First-principles data

Q: What does HSE06 on r2SCAN geometries give for an O atom (bonded to 3 Ga; 2.50 Å from the defect) at an O vacancy holding one H (charge +1; as H on metal; the missing O was bonded to 1 In and 2 Ga; nearest metals Ga at 1.8 Å, In at 2.0 Å, Ga at 2.7 Å, Ga at 3.0 Å and In at 3.2 Å) in amorphous InGaO_x (In/Ga = 1/1) (remark: such values missed their lab check; a learned potential made the glass)?
A: The NQCC C_Q for ¹⁷O is 5.04 MHz.

Q: What does r2SCAN give for an O atom (bonded to 1 In, 1 Ga and 1 Zn; 3.81 Å from the defect) at interstitial H (charge -1; as a hydroxyl; nearest metals Ga at 2.4 Å, Zn at 2.7 Å, In at 2.7 Å, In at 2.9 Å and Ga at 2.9 Å) in InGaZnO4 (amorphous, low density, 4.75 g/cm³) (remark: such values missed their lab check; a learned potential made the glass; it may ionize in a larger cell; metals trap two of the electrons, and in HSE06 such forms are almost never as stable as charge +1)?
A: The NQCC C_Q for ¹⁷O is 5.19 MHz and the EFG asymmetry parameter η is 0.35.

Task: estimate the LAK on r2SCAN geometries result for an O atom (bonded to 4 In; 3.58 Å from the defect) at interstitial H (charge -1; as a hydroxyl; nearest metals In at 2.6 Å, In at 2.7 Å, In at 2.7 Å, In at 2.8 Å and In at 2.9 Å) in amorphous form of In2O3 (remark: such values missed their lab check; a learned potential made the glass; it may ionize in a larger cell; metals trap two of the electrons, and in HSE06 such forms are almost never as stable as charge +1).
Answer: NQCC C_Q for ¹⁷O -2.38 MHz

Q: What does HSE06 on r2SCAN geometries give for an O atom (bonded to 2 Ga and 1 Zn; 2.53 Å from the defect) at interstitial H (charge -1; as a hydroxyl; nearest metals Ga at 2.4 Å, Ga at 2.5 Å, In at 2.6 Å, Zn at 3.0 Å and In at 3.1 Å) in non-crystalline In–Ga–Zn oxide with [In]:[Ga]:[Zn] = 5:1:3 (remark: such values missed their lab check; a learned potential made the glass; it may ionize in a larger cell; metals trap two of the electrons, and in HSE06 such forms are almost never as stable as charge +1; includes a lasting rearrangement of the glass)?
A: The NQCC C_Q for ¹⁷O is 4.06 MHz.

Task: estimate the LAK on r2SCAN geometries result for an O atom (bonded to 3 In and 1 Ga; 2.77 Å from the defect) at an O vacancy holding one H (charge -1; as H on metal; the missing O was bonded to 1 In and 2 Ga; nearest metals Ga at 1.7 Å, Ga at 1.9 Å, In at 2.0 Å, In at 3.2 Å and Ga at 3.2 Å) in amorphous InGaO_x (In/Ga = 3/1) (remark: such values missed their lab check; a learned potential made the glass; it may ionize in a larger cell; metals trap two of the electrons, and in HSE06 such forms are almost never as stable as charge +1).
Answer: NQCC C_Q for ¹⁷O -2.69 MHz

Task: estimate the r2SCAN with semicore states result for an O atom (bonded to 2 In and 2 Zn at 1.98 to 2.27 Å) in non-crystalline In–Ga–Zn oxide with [In]:[Ga]:[Zn] = 2:2:1 (pristine, quenched model 4) (remark: such values missed their lab check; a learned potential made the glass).
Answer: NQCC C_Q for ¹⁷O 3.44 MHz

Q: What does HSE06 on r2SCAN geometries give for an O atom (bonded to 2 In and 1 Zn; 2.83 Å from the defect) at interstitial H (charge -1; as H on metal; nearest metals In at 2.0 Å, In at 2.0 Å, Zn at 2.8 Å, In at 2.9 Å and In at 3.8 Å) in amorphous InZnO_x (In/Zn = 1/1) (remark: such values missed their lab check; a learned potential made the glass; usually not the lowest form at this charge)?
A: The NQCC C_Q for ¹⁷O is 4.89 MHz.

Task: estimate the HSE06 on r2SCAN geometries result for an O atom (bonded to 2 Ga and 1 Zn; 3.75 Å from the defect) at interstitial H (charge +1; as a hydroxyl; nearest metals Ga at 2.4 Å, Zn at 2.4 Å, Ga at 2.6 Å, Ga at 3.1 Å and Ga at 3.2 Å) in amorphous GaZnO_x (Ga/Zn = 5/1) (remark: such values missed their lab check; a learned potential made the glass).
Answer: NQCC C_Q for ¹⁷O 5.54 MHz

Q: What does LAK on r2SCAN geometries give for an O atom (bonded to 2 In and 2 Ga at 1.87 to 2.57 Å) in amorphous InGaO_x (In/Ga = 1/5) (pristine, quenched model 2) (remark: such values missed their lab check; a learned potential made the glass)?
A: The NQCC C_Q for ¹⁷O is 3.17 MHz.

Task: estimate the HSE06 on r2SCAN geometries result for an O atom (bonded to 3 Ga; 3.53 Å from the defect) at an O vacancy (charge +2; the missing O was bonded to 3 Ga; nearest metals Ga at 2.3 Å, Ga at 2.4 Å, Ga at 2.7 Å, Ga at 3.0 Å and Ga at 3.3 Å) in amorphous form of Ga2O3 (remark: such values missed their lab check; a learned potential made the glass).
Answer: NQCC C_Q for ¹⁷O 6.23 MHz

Q: What does HSE06 on r2SCAN geometries give for an O atom (bonded to 2 In and 1 Ga at 1.88 to 2.18 Å) in amorphous In-Ga-Zn oxide (In:Ga:Zn = 1:3:2) (defect-free, quenched sample 3) (remark: such values missed their lab check; a learned potential made the glass)?
A: The NQCC C_Q for ¹⁷O is 4.86 MHz.

Q: What does LAK on r2SCAN geometries give for an O atom (bonded to 1 In and 3 Zn at 1.94 to 2.21 Å) in amorphous In-Zn oxide (In:Zn = 1:5) (defect-free, quenched sample 1) (remark: such values missed their lab check; a learned potential made the glass)?
A: The NQCC C_Q for ¹⁷O is -2.28 MHz.

Task: estimate the r2SCAN result for an O atom (bonded to 1 In, 1 Ga and 1 Zn at 1.82 to 2.04 Å) in non-crystalline In–Ga–Zn oxide with [In]:[Ga]:[Zn] = 2:1:1 (pristine, quenched model 7) (remark: such values missed their lab check; a learned potential made the glass).
Answer: NQCC C_Q for ¹⁷O 4.63 MHz and EFG asymmetry parameter η 0.09

Task: estimate the r2SCAN result for an O atom (bonded to 1 In and 3 Zn; 3.02 Å from the defect) at an O vacancy holding two H (charge +2; as one H on metal and a hydroxyl; the missing O was bonded to 2 In and 2 Zn; nearest metals Zn at 1.8 Å, Zn at 2.3 Å, In at 2.5 Å, In at 2.6 Å and Zn at 2.8 Å) in amorphous InZnO_x (In/Zn = 1/3) (remark: such values missed their lab check; a learned potential made the glass).
Answer: NQCC C_Q for ¹⁷O 2.78 MHz and EFG asymmetry parameter η 0.60

Q: What does LAK on r2SCAN geometries give for an O atom (bonded to 2 Ga and 1 Zn; 3.98 Å from the defect) at an O vacancy (charge 0; the missing O was bonded to 1 In, 1 Ga and 2 Zn; nearest metals Ga at 1.7 Å, In at 1.9 Å, Zn at 2.4 Å, Zn at 2.9 Å and Zn at 2.9 Å) in non-crystalline In–Ga–Zn oxide with [In]:[Ga]:[Zn] = 3:1:2 (remark: such values missed their lab check; a learned potential made the glass; includes a lasting rearrangement of the glass)?
A: The NQCC C_Q for ¹⁷O is 5.26 MHz.

Q: What does HSE06 on r2SCAN geometries give for an O atom (bonded to 2 In, 1 Ga and 1 Zn; 2.99 Å from the defect) at an O vacancy holding one H (charge +1; as H on metal; the missing O was bonded to 1 In, 2 Ga and 1 Zn; nearest metals Ga at 1.8 Å, Zn at 2.0 Å, Ga at 2.3 Å, In at 2.6 Å and In at 3.3 Å) in non-crystalline In–Ga–Zn oxide with [In]:[Ga]:[Zn] = 2:1:3 (remark: such values missed their lab check; a learned potential made the glass)?
A: The NQCC C_Q for ¹⁷O is 2.66 MHz.

Q: What does r2SCAN give for an O atom (bonded to 3 In and 1 Zn; 3.01 Å from the defect) at an O vacancy (charge 0; the missing O was bonded to 2 In and 1 Ga; nearest metals Ga at 1.4 Å, In at 1.8 Å, In at 2.3 Å, Zn at 2.7 Å and Zn at 3.4 Å) in non-crystalline In–Ga–Zn oxide with [In]:[Ga]:[Zn] = 4:2:3 (remark: such values missed their lab check; a learned potential made the glass)?
A: The NQCC C_Q for ¹⁷O is -2.27 MHz and the EFG asymmetry parameter η is 0.63.

Task: estimate the r2SCAN result for an O atom (bonded to 1 In, 1 Ga and 1 Zn; 2.98 Å from the defect) at an O vacancy holding one H (charge -1; as H on metal; the missing O was bonded to 1 Ga and 2 Zn; nearest metals Ga at 1.9 Å, Zn at 2.0 Å, Zn at 2.5 Å, Zn at 3.5 Å and Zn at 3.6 Å) in non-crystalline In–Ga–Zn oxide with [In]:[Ga]:[Zn] = 1:1:4 (remark: such values missed their lab check; a learned potential made the glass; metals trap two of the electrons, and in HSE06 such forms are almost never as stable as charge +1; includes a lasting rearrangement of the glass).
Answer: NQCC C_Q for ¹⁷O -4.06 MHz and EFG asymmetry parameter η 0.54

Task: estimate the HSE06 on r2SCAN geometries result for an O atom (bonded to 1 In, 1 Ga and 1 Zn; to 1 In, 1 Ga and 2 Zn without the defect; 2.82 Å from the defect) at an O vacancy (charge +2; the missing O was bonded to 2 In and 2 Zn; nearest metals Zn at 1.7 Å, In at 2.6 Å, Ga at 3.0 Å, Zn at 3.1 Å and Zn at 3.2 Å) in non-crystalline In–Ga–Zn oxide with [In]:[Ga]:[Zn] = 1:1:2 (remark: such values missed their lab check; a learned potential made the glass; includes a lasting rearrangement of the glass).
Answer: NQCC C_Q for ¹⁷O 3.46 MHz

Task: estimate the HSE06 on r2SCAN geometries result for an O atom (bonded to 4 In; 3.37 Å from the defect) at an O vacancy (charge 0; the missing O was bonded to 3 In and 1 Zn; nearest metals Zn at 1.9 Å, In at 2.0 Å, In at 2.1 Å, In at 2.3 Å and In at 3.7 Å) in amorphous In-Ga-Zn oxide (In:Ga:Zn = 4:1:1) (remark: such values missed their lab check; a learned potential made the glass; it may ionize in a larger cell).
Answer: NQCC C_Q for ¹⁷O -3.25 MHz

Q: What does r2SCAN give for an O atom (bonded to 1 In and 3 Zn at 1.96 to 2.18 Å) in non-crystalline In–Ga–Zn oxide with [In]:[Ga]:[Zn] = 5:1:6 (pristine, quenched model 4) (remark: such values missed their lab check; a learned potential made the glass)?
A: The NQCC C_Q for ¹⁷O is -1.62 MHz and the EFG asymmetry parameter η is 0.67.

Task: estimate the LAK on r2SCAN geometries result for an O atom (neighbours Zn at 1.86 Å (which has 3 O), Zn at 1.90 Å (4 O), Zn at 1.94 Å (4 O); 3.28 Å from the defect) at an O vacancy (charge 0; the missing O was bonded to 1 In and 3 Zn; nearest metals In at 1.3 Å, Zn at 1.7 Å, Zn at 2.4 Å, Zn at 2.6 Å and Zn at 3.5 Å) in amorphous InZnO_x (In/Zn = 1/2) (remark: such values missed their lab check; a learned potential made the glass).
Answer: NQCC C_Q for ¹⁷O 4.93 MHz and EFG asymmetry parameter η 0.60

Q: What does r2SCAN give for an O atom (bonded to 2 In and 2 Zn; 3.78 Å from the defect) at an O vacancy holding two H (charge +2; as one H on metal and a hydroxyl; the missing O was bonded to 1 In, 2 Ga and 1 Zn; nearest metals Zn at 1.8 Å, In at 2.0 Å, Ga at 2.4 Å, Ga at 2.8 Å and Ga at 3.2 Å) in amorphous In-Ga-Zn oxide (In:Ga:Zn = 1:2:1) (remark: such values missed their lab check; a learned potential made the glass; includes a lasting rearrangement of the glass)?
A: The NQCC C_Q for ¹⁷O is 1.46 MHz and the EFG asymmetry parameter η is 0.77.

Task: estimate the LAK on r2SCAN geometries result for an O atom (bonded to 2 Ga and 1 Zn; 2.01 Å from the defect) at interstitial H (charge +1; as a hydroxyl; nearest metals Zn at 2.5 Å, Zn at 2.7 Å, Zn at 2.8 Å, Ga at 2.8 Å and Ga at 3.1 Å) in amorphous Ga-Zn oxide (Ga:Zn = 1:2) (remark: such values missed their lab check; a learned potential made the glass; includes a lasting rearrangement of the glass).
Answer: NQCC C_Q for ¹⁷O 3.70 MHz